{"formula": "amorphous InGaZnO4 of low density (5.24 g/cm³)", "case": "O atom (bonded to 3 In and 1 Zn; 3.68 Å from the defect) at an O vacancy (charge 0; the missing O was bonded to 1 In, 1 Ga and 1 Zn; nearest metals Ga at 1.5 Å, In at 1.9 Å, Zn at 3.0 Å, Zn at 3.4 Å and Zn at 3.7 Å)", "xc": "LAK on r²SCAN geometries", "remark": "such values missed their lab check; a learned potential made the glass", "¹⁷O quadrupole coupling C_Q (eQV_zz/h) [MHz]": 3.37}